DFT results

Cr at the Cu(111)/TaN(0001) coincidence interface with N-terminated WC-type TaN, one solute per 0.66 nm² of interface, lattice-matched at 4:3 surface cells with a 30° twist, mismatch strain of -0.6% and -0.6% taken up by TaN by r²SCAN (remark: this method missed its lab check; an idealized interface, with no sites tried inside the TaN; the two sides sheared, so it depends on the coverage; the fracture surfaces are metastable) => Rice-Wang change in the work of separation per solute atom (negative if embrittling) (solute on the Cu fracture surface) 1.31 eV, change in the work of separation per area (solute on the Cu fracture surface) 0.32 J/m²